We ran r2SCAN meta-GGA on neutral P_i in CaTiP2O8 in C2/m, #12 (36-atom cell) and found that its M_tot per cell is 1 Bohr magnetons and its largest single-site spin moment (m_max) is 0.571 Bohr magnetons.
When Ta_Ge in wurtzite-derived magnesium germanium nitride (1 in 8) is calculated with DFT (PBEsol), the M_tot per cell is 0.925 Bohr magnetons and the largest single-site spin moment (m_max) is 0.413 Bohr magnetons.
We ran r²SCAN+D4 on Hg_In in indium gallium zinc oxide in R3m, #160 (1 in 4) and found that its M_tot per cell is 1 Bohr magnetons and its largest single-site spin moment (m_max) is 0.178 Bohr magnetons.
We ran r2SCAN meta-GGA on neutral Cu_i in RbCa2Cl5 in Immm, #71 (32-atom cell) and found that its M_tot per cell is 1 Bohr magnetons and its largest single-site spin moment (m_max) is 0.121 Bohr magnetons.
When neutral Na_In in NaCd2InS4 in I-42m, #121 (32-atom cell) is calculated with r2SCAN meta-GGA, the M_tot per cell is 1.926 Bohr magnetons and the largest single-site spin moment (m_max) is 0.276 Bohr magnetons.
We ran DFT (PBEsol) on Al_Si in Cs2CoSiO4 in Cmc2_1, #36 (1 in 4) and found that its M_tot per cell is 13 Bohr magnetons and its largest single-site spin moment (m_max) is 2.479 Bohr magnetons.
When Ti_In in InSbF6 in C2/m, #12 (1 in 4) is calculated with r²SCAN+rVV10, the M_tot per cell is 1 Bohr magnetons and the largest single-site spin moment (m_max) is 0.759 Bohr magnetons.
We ran DFT (PBEsol) on Ge_Bi in bismuth indate in Pnma, #62 (1 in 8) and found that its M_tot per cell is 1 Bohr magnetons and its largest single-site spin moment (m_max) is 0.158 Bohr magnetons.
When a neutral K vacancy (20-fold site) in K3YbV2O8 in P-3m1 (28-atom cell) is calculated with DFT (PBEsol) (remark: 4f levels left out; 4f moments left out), the M_tot per cell is 3 Bohr magnetons.
When neutral Zr_i in vacancy-ordered double perovskite caesium zirconium chloride (36-atom cell) is calculated with DD-PBE0, the M_tot per cell is 2 Bohr magnetons and the largest single-site spin moment (m_max) is 1.178 Bohr magnetons.
We ran r2SCAN meta-GGA on Nb_Sc in thortveitite (scandium pyrosilicate) (1 in 6) and found that its M_tot per cell is 2 Bohr magnetons.
When Pd_Li in ilmenite lithium metaniobate (1 in 8) is calculated with DFT (PBEsol), the M_tot per cell is 1 Bohr magnetons and the largest single-site spin moment (m_max) is 0.709 Bohr magnetons.
We ran r²SCAN+rVV10 on neutral Mo_Te (site 2 of 5) in WMo3Se3Te5 in P1, #1 (24-atom cell) and found that its M_tot per cell is 2 Bohr magnetons and its largest single-site spin moment (m_max) is 1.710 Bohr magnetons.
When Mo substituting for Sc in 2H-ScCuO2 in P63/mmc (1 in 8) is calculated with r2SCAN meta-GGA, the M_tot per cell is 3 Bohr magnetons.
We ran DFT (PBEsol) on Cl_Br (5-fold site) in K2NiBr5 in P4/mmm, #123 (1 in 20) (remark: doubtful) and found that its M_tot per cell is 0.020 Bohr magnetons.
When Na_Sr (9-fold site) in Sr2BN2F in Pnma, #62 (1 in 16) is calculated with DFT (PBEsol) (remark: doubtful), the M_tot per cell is 0.436 Bohr magnetons and the largest single-site spin moment (m_max) is 0.036 Bohr magnetons.